Computed values

| crystal | symmetry | case | functional | remark | result |
|---|---|---|---|---|---|
| alpha-aluminium oxide | R-3c | hafnium–carbon complex (Hf<sub>Al</sub>–C<sub>Al</sub>) | HSE | C_Al–Hf_Al(0) has rearranged away from the named sites | net spin moment (charge 0) 0 μB |
| m-hafnium dioxide | - | tantalum–carbon complex (Ta<sub>Hf</sub>–C<sub>O</sub>) | HSE | - | net spin moment (charge +4) 1 μB; net spin moment (charge +3) 0 μB; net spin moment (charge +2) 1 μB; net spin moment (charge -1) 0 μB; net spin moment (charge -2) 1 μB |
| gallium(III) nitride (GaN) | - | lithium–cadmium complex (Li<sub>i</sub>–Cd<sub>Ga</sub>) | HSE | - | net spin moment (charge +1) 1 μB; net spin moment (charge 0) 0 μB |
| silicon (Si) | - | sulfur–sulfur complex (S<sub>Si</sub>–S<sub>Si</sub>) | HSE | - | net spin moment (charge +2) 0 μB; net spin moment (charge +1) 1 μB; net spin moment (charge 0) 0 μB |
| HfZrO4 | Pc | Ga on Hf's site next to Y on Zr's site, an ordered alloy | HSE | the host may rearrange around Ga_Hf–Y_Zr(+1) | net spin moment (charge +1) 1 μB |
| monoclinic ZrO2 | P21/c | Ti on Zr's site | HSE | the host may rearrange around Ti_Zr(+2) | net spin moment (charge +2) 2 μB |
| 4H-SiC | P63mc | vanadium (V, which isn't a vacancy) on Si's site | HSE | - | net spin moment (charge +1) 0 μB; net spin moment (charge 0) 1 μB; net spin moment (charge -1) 2 μB |
| beta-gallia | - | iron–carbon complex (Fe<sub>Ga</sub>–C<sub>O</sub>) | HSE | the host may rearrange around C_O–Fe_Ga(+6); C_O–Fe_Ga(+6) may not be converged | net spin moment (charge +6) 5 μB |
| α-quartz SiO2 | P3221 | N on O's site next to P on Si's site | HSE | - | net spin moment (charge +1) 1 μB; net spin moment (charge 0) 0 μB |